CCO* → CO* + C* on Ru(0001); harmonic transition-state theory on r2SCAN+rVV10//rev-vdW-DF2 (remark: the same calculation in rev-vdW-DF2 missed its lab check on barriers); log10(kf/s⁻¹) at 200 °C: 9.8; log10(kf/s⁻¹) at 300 °C: 10.2; log10(kf/s⁻¹) at 400 °C: 10.6; log10 of the reverse rate constant in s⁻¹ at 300 °C, per site at unit coverages: 2.9